diffusion of the pair of substitutional Fe and a vacancy on Ti sites along the Σ3 (112)[1-10] symmetric tilt grain boundary in rock-salt TiN was studied in r2SCAN (remark: not checked against measurements), where its energy of the defect at the boundary minus that of the same defect in bulk TiN equals -1.41 eV.